DFT results

[vdW-DF2] Pt2RhGe4(010) surface (space group C2/m), 8.4 Å thin film (remark: doubtful: it includes the strain energy of another functional's geometry): γ_surf = 0.87 J/m²
[DFT-r2SCAN] Sn5RhLa (space group P4/mmm), point defect In(Sn) (11-fold site), sublattice concentration 1/20 (remark: doubtful: the cells may differ in a second way, such as a distortion that only some of them made, so their differences needn't come from the stated change): energy of substitution = -0.47 eV
[HISS] ordered In0.8Ga0.2P0.8As0.2(010) surface (space group Imm2), 8.2 Å thin film: calculated electronic band gap = 1.96 eV
[DFT-r2SCAN] Ga4Al3Sb7 (space group P1), Zn substituting for Al (site 1 of 2), 1 in 6: calculated largest energy gap near the Fermi level = 0.959 eV, calculated ε(lowest unoccupied) − ε(highest occupied) = 0.000 eV
[DFT-r2SCAN] La2SrO4 (space group Cmcm), point defect S(O) (next to 2 La and 2 Sr), sublattice concentration 1/16: length of lattice vector a = 3.567 Å, unit cell dimension b = 11.99 Å, lattice parameter c = 11.88 Å, avg. dopant–NN distance (4 neighbors) = 2.814 Å, ΔV/V (per-atom volumes) = 4.390 %
[r²SCAN+SOC] AlZn2BaGe (space group I4mm), neutral point defect V(Ge), 25-atom simulation cell, with respect to the elemental phases (remark: doubtful): formation energy = 1.81 eV
[DFT-r2SCAN] Mg4SrGe3 (space group P4/mmm): length of lattice vector a = 4.532 Å, lattice parameter c = 8.764 Å, calculated density = 3.715 g cm⁻³, nearest-neighbor distance averaged over all atoms = 2.778 Å, average bond length from Sr to its 16 closest atoms = 3.522 Å
[r²SCAN+SOC] ordered Cd0.25Zn0.75S0.75Se0.25 (space group Cm): calculated electronic band gap = 2.01 eV